Simulation summary

- HfO2 in Pca21, Y on Hf's site next to a vacancy of O, charge 0, spin 1/2, on the O site with 3 Hf at a mean 2.10 Å, about C1 symmetry, nucleus: O with 3 Hf at 2.07 to 2.16 Å and 1 Y at 3.01 Å, 4.76 Å from the atom with the most spin: r²SCAN on HSE06 geometries (remark: the electron may be partly the host's own; the sign means little, as η is near 1) ¹⁷O nuclear quadrupole coupling e²Qq/h 1.24 MHz
- monoclinic ZrO2 in P21/c, Cl on O's site next to Y on Zr's site, charge -1, spin 1/2, on the O site with 3 Zr at a mean 2.09 Å, about C1 symmetry, nucleus: O with 4 Zr at 2.12 to 2.34 Å, 2.12 Å from the atom with the most spin: r²SCAN on HSE06 geometries ¹⁷O nuclear quadrupole coupling e²Qq/h 0.17 MHz, spin density integrated over the atom's Voronoi cell 0.066 electrons
- monoclinic gallium sesquioxide, V_O–V_O pair, charge +1, spin 1/2, on the O site with 3 Ga at a mean 1.91 Å and the O site with 3 Ga at a mean 1.87 Å, about C1 symmetry, nucleus: O with 4 Ga at 1.91 to 2.08 Å, 4.23 Å from the atom with the most spin: r²SCAN on HSE06 geometries (remark: this charge is never the stable one) ¹⁷O nuclear quadrupole coupling e²Qq/h -2.60 MHz, spin density integrated over the atom's Voronoi cell 0.029 electrons
- MgO in Fm-3m, B on Mg's site next to Li on Mg's site, charge +1, spin 1/2, about Cs symmetry, nucleus: O with 5 Mg at 2.01 to 2.06 Å, 3.07 Å from the atom with the most spin, mean of 2 alike: r²SCAN on HSE06 geometries (remark: HSE06, which gave the structure, may spread the hole too far) ¹⁷O nuclear quadrupole coupling e²Qq/h 0.94 MHz, spin density integrated over the atom's Voronoi cell 0.063 electrons
- corundum (aluminum(III) oxide), Y_Al–C_O pair, charge +3, spin 1/2, about C1 symmetry, nucleus: O with 4 Al at 1.84 to 1.96 Å, 2.52 Å from the atom with the most spin: r²SCAN on HSE06 geometries (remark: the sign means little, as η is near 1) ¹⁷O nuclear quadrupole coupling e²Qq/h 2.03 MHz
- zirconium(IV) silicate in I4_1/amd, V_Si, charge 0, spin 1, about C1 symmetry, nucleus: O with 1 O at 1.20 Å, part of the defect and with the most spin: r²SCAN on HSE06 geometries (remark: a lower, rearranged state exists; the state is in doubt) ¹⁷O nuclear quadrupole coupling e²Qq/h -8.97 MHz, spin density integrated over the atom's Voronoi cell 1.021 electrons
- quartz (silicon(IV) oxide) in P3_221, Cu_i–Ga_Si pair, charge -1, spin 1/2, about C1 symmetry, nucleus: O with 1 Si at 1.60 Å, 1 Ga at 1.85 Å and 1 Cu at 1.96 Å, 1.96 Å from the atom with the most spin: PBEsol on HSE06 geometries (remark: this charge is never the stable one; the sign means little, as η is near 1) ¹⁷O nuclear quadrupole coupling e²Qq/h -3.87 MHz
- rutile titanium(IV) oxide, Mo_Ti, charge 0, spin 1, about C2h symmetry, nucleus: O with 2 Ti at 1.89 to 1.95 Å and 1 Mo at 2.05 Å, 2.05 Å from the atom with the most spin, mean of 2 alike: r²SCAN on HSE06 geometries (remark: the sign means little, as η is near 1) ¹⁷O nuclear quadrupole coupling e²Qq/h 1.76 MHz